Computed values

* 4H-SiC, point defect Pd_Si, 4H polytype, charge +1, spin 1/2, on the hexagonal site of Si, about C3v symmetry, nucleus: C with 3 Si at 1.86 Å and 1 Pd at 2.09 Å, with the most spin: HSE A_iso(¹³C) 56.7 MHz, dipolar ¹³C hyperfine coupling constant T (A∥ = a_iso + 2T) 33.6 MHz, spin density integrated over the atom's Voronoi cell 0.355 electrons, site-projected net spin of s character (PAW sphere) 0.014 electrons, local p-channel spin population (PAW-sphere projection) 0.187 electrons
* C [Fd-3m, #227], point defect Cd_C, charge -1, spin 1/2, about C3v symmetry, nucleus: C with 4 C at 1.49 to 1.56 Å, 1.49 Å from the atom with the most spin, mean of 3 alike: PBEsol on HSE06 geometries (remark: a mean over unlike nuclei or directions) A_iso(¹³C) -10.9 MHz, dipolar ¹³C hyperfine coupling constant T (A∥ = a_iso + 2T) 1.05 MHz, spin density integrated over the atom's Voronoi cell 0.006 electrons